| Formula | Case | Functional | Remark | Pseudocubic lattice parameter, shortest axis [Å] | Pseudocubic lattice parameter b_pc, with a_pc ≤ b_pc ≤ c_pc [Å] | Maximum pseudocubic lattice parameter [Å] |
|---|---|---|---|---|---|---|
| centrosymmetric orthorhombic Hf0.5Zr0.5O2 (Pbcn) | in-plane cell vectors of the polar phase's (001) plane scaled by -3% biaxial strain, own orientation of lowest energy, one special quasi-random Hf16Zr16O64 cell | GGA-PBEsol | not checked against measurements | 4.883 | 5.085 | 5.796 |
| Hf0.5Zr0.5O2:Ca (3.12 cat%) in the monoclinic P21/c phase with compensating V_O on 1.56% of sites | in-plane cell vectors of the polar phase's (111) plane scaled by +1% biaxial strain, own orientation of lowest energy, one special quasi-random Zr16Hf15CaO63 cell | LDA | not checked against measurements | 4.894 | 5.038 | 5.263 |
| P42/nmc tetragonal modification of HfO2 | ε_xx = ε_yy = -1% referred to the polar phase's (001) plane, this phase's own lowest-energy orientation | LDA | not checked against measurements | 4.928 | 5.021 | 5.131 |
| ZrO2:Si (Pca2₁, Si on 6.25% of cation sites) | in-plane cell vectors of the polar phase's (001) plane scaled by -3% biaxial strain, own orientation of lowest energy, one special quasi-random Zr30Si2O64 cell | LDA | not checked against measurements | 4.854 | 5.080 | 5.279 |
| monoclinic P21/c HfO2 doped with 6.25% Ce on the cation sites | in-plane cell vectors of the polar phase's (001) plane scaled by -1% biaxial strain, own orientation of lowest energy, one special quasi-random Hf30Ce2O64 cell | LDA | not checked against measurements | 4.956 | 5.148 | 5.277 |
| tetragonal (P42/nmc) ZrO2 with Gd on 6.25% of the cation sites, Ga on 6.25% of the cation sites and compensating vacancies on 3.12% of the O sites | stress-free, one quasi-random Zr28Gd2Ga2O62 cell | r²SCAN | not checked against measurements | 5.105 | 5.147 | 5.149 |
| tetragonal (P42/nmc) ZrO2 with Ca on 3.12% of the cation sites and Mo on 3.12% of the cation sites | stress-free, one quasi-random Zr30CaMoO64 cell | LDA | not checked against measurements | 5.038 | 5.051 | 5.103 |
| HfO2:Ba (3.12 cat%) in the monoclinic P21/c phase with compensating V_O on 1.56% of sites | in-plane cell vectors of the polar phase's (001) plane scaled by +3% biaxial strain, own orientation of lowest energy, one special quasi-random Hf31BaO63 cell | LDA | not checked against measurements | 5.044 | 5.128 | 5.358 |
| Hf0.5Zr0.5O2:Sr (3.12 cat%) in the monoclinic P21/c phase with compensating V_O on 1.56% of sites | in-plane cell vectors of the polar phase's (111) plane scaled by +2% biaxial strain, own orientation of lowest energy, one special quasi-random Zr16Hf15SrO63 cell | r²SCAN | not checked against measurements | 4.980 | 5.154 | 5.339 |
| Ce-doped tetragonal ZrO2 (P42/nmc) with 12.5% of the cation sites substituted | in-plane cell vectors of the polar phase's (111) plane scaled by +2% biaxial strain, own orientation of lowest energy, one special quasi-random Zr28Ce4O64 cell | GGA-PBEsol | not checked against measurements; the tetragonal cell is distorted, and is tetragonal only on average | 5.146 | 5.153 | 5.276 |
| monoclinic (P21/c) ZrO2 with La on 3.12% of the cation sites, Y on 3.12% of the cation sites and compensating vacancies on 1.56% of the O sites | stress-free, one quasi-random Zr30LaYO63 cell | r2SCAN+rVV10 | not checked against measurements | 5.148 | 5.255 | 5.307 |
| monoclinic (P21/c) ZrO2 with Gd on 6.25% of the cation sites, Ti on 3.12% of the cation sites and compensating vacancies on 1.56% of the O sites | stress-free, one quasi-random Zr29Gd2TiO63 cell | LDA | not checked against measurements | 5.115 | 5.185 | 5.249 |
| ZrO2:La (6.25 cat%) in the monoclinic P21/c phase with compensating V_O on 1.56% of sites | in-plane cell vectors of the polar phase's (001) plane scaled by +3% biaxial strain, own orientation of lowest energy, one special quasi-random Zr30La2O63 cell | GGA-PBEsol | not checked against measurements | 5.136 | 5.228 | 5.443 |
| tetragonal (P42/nmc) Hf0.5Zr0.5O2 with Pb on 3.12% of the cation sites and compensating vacancies on 1.56% of the O sites | stress-free, one quasi-random Zr16Hf15PbO63 cell | r2SCAN+rVV10 | not checked against measurements | 5.079 | 5.080 | 5.202 |
| orthorhombic antipolar Hf0.5Zr0.5O2 (space group No. 61, Pbca) containing tellurium on 3.12% of its cation sites | relaxed lattice parameters and positions (zero stress), one Zr16Hf15TeO64 SQS, no configurational averaging | r2SCAN+rVV10 | not checked against measurements | 5.022 | 5.076 | 5.249 |
| HfO2:Ca (3.12 cat%) in the monoclinic P21/c phase with compensating V_O on 1.56% of sites | in-plane cell vectors of the polar phase's (001) plane scaled by +2% biaxial strain, own orientation of lowest energy, one special quasi-random Hf31CaO63 cell | LDA | not checked against measurements | 5.080 | 5.084 | 5.289 |
| ZrO2:Y (6.25 cat%) in the monoclinic P21/c phase with compensating V_O on 1.56% of sites | relaxed lattice parameters and positions (zero stress), one Zr30Y2O63 SQS, no configurational averaging | r²SCAN | - | 5.187 | 5.228 | 5.354 |
| antipolar Pbca-ZrO2 with 6.25% of the host cations replaced by yttrium and 1.56% of the oxygen sites left vacant to compensate | in-plane cell vectors of the polar phase's (001) plane scaled by -3% biaxial strain, own orientation of lowest energy, one special quasi-random Zr30Y2O63 cell | r2SCAN+rVV10 | not checked against measurements | 4.924 | 5.122 | 5.322 |
| antipolar Pbca-HfO2 with 18.8% of the host cations replaced by iron and 4.69% of the oxygen sites left vacant to compensate | relaxed lattice parameters and positions (zero stress), one Hf26Fe6O61 SQS, no configurational averaging | LDA | not checked against measurements | 4.929 | 4.989 | 5.140 |
| tetragonal P42/nmc HfO2 with Er substituting 18.8% of the cation sites and charge-compensating vacancies on 4.69% of the O sites | relaxed lattice parameters and positions (zero stress), one Hf26Er6O61 SQS, no configurational averaging | r²SCAN | not checked against measurements; the tetragonal cell is distorted, and is tetragonal only on average; nearer to cubic than to tetragonal | 5.116 | 5.123 | 5.151 |
| ZrO2:Ba (6.25 cat%) in the monoclinic P21/c phase with compensating V_O on 3.12% of sites | in-plane cell vectors of the polar phase's (001) plane scaled by 0% biaxial strain, own orientation of lowest energy, one special quasi-random Zr30Ba2O62 cell | r²SCAN | not checked against measurements | 5.072 | 5.329 | 5.331 |
| Pbca Hf0.5Zr0.5O2 with 6.25% Y cation-site substitution, 1.56% compensating O-site vacancies and 1.56% uncompensated O-site vacancies | relaxed lattice parameters and positions (zero stress), one Hf15Zr15Y2O62 SQS, no configurational averaging | r²SCAN | not checked against measurements | 5.044 | 5.097 | 5.261 |
| antipolar Pbca-ZrO2 with 12.5% of the host cations replaced by gallium and 3.12% of the oxygen sites left vacant to compensate | relaxed lattice parameters and positions (zero stress), one Zr28Ga4O62 SQS, no configurational averaging | r2SCAN+rVV10 | not checked against measurements | 5.016 | 5.066 | 5.211 |
| tetragonal ZrO2 (P42/nmc) with cation sites 12.5% occupied by Nb and 3.12% vacant as charge compensation | relaxed lattice parameters and positions (zero stress), one Zr27Nb4O64 SQS, no configurational averaging | r²SCAN | not checked against measurements | 5.071 | 5.087 | 5.255 |